Calculated properties

Formula & Symmetry & Method & Result \\
\hline
Fe$_8$W$_3$Hf & P3m1 & r2SCAN & average net Bader charge per Hf atom 1.52 e; average net Bader charge per W atom 0.08 e; average net Bader charge per Fe atom -0.22 e \\
Sc5PS4 & Immm & r2SCAN & average net Bader charge per Sc atom 1.65 e; average net Bader charge per P atom -1.91 e; average net Bader charge per S atom -1.59 e \\